{"formula": "amorphous SiBCN with 8 at.% H (Si28B24N54C8H10 model)", "case": "reaction Si-C + HF → Si-F + H-C of one molecule with one Si-C bond, a single 1.9 Å bond, picked for its low TS energy, between the attacked Si (bound to 3 N, 1 C) and the leaving C (bound to 2 B, 2 Si, angles to the bond 91°, 109°, 118°)", "xc": "PBE0-D3(BJ) on r2SCAN+rVV10 geometries", "remark": "the glass is a bond-switching model; this glass's gap and easiest reactions may be those of defects; the molecule splits at another bond first; the attacked bond doesn't fully break", "theoretical Eg (supercell, Γ, product state) [eV]": 4.32}
{"formula": "borophosphosilicate glass with three B and two P to 14 Si (modelled as Si28B6P4O75)", "case": "reaction P-O + H2 → P-H + H-O of one molecule with one P-O bond, at one 1.56 Å bond picked for a low transition state, with the attacked P bonded to 4 O, and the leaving O to 1 P and 1 Si at an angle of 152° to the bond", "xc": "PBE0-D3(BJ) on r2SCAN+rVV10 geometries", "remark": "the glass is a bond-switching model; the highest of 3 saddles; the H passes by way of another atom; a higher saddle may lie on the way", "theoretical electronic gap of the cell at k = 0 in the transition state (TS) [eV]": 6.96}